- tetragonal InO$_{4}$Sb [P$\bar{4}$2$_{1}$m, No. 113]: LAK calculated excess of the least direct gap over the band gap in LAK 0.00 eV